| crystal | symmetry | functional | density of states within about 0.2 eV of the Fermi level [states/eV per atom] |
|---|---|---|---|
| B2 Cr1 Nb2 | P4/mbm | GGA-PBE | 0.358 |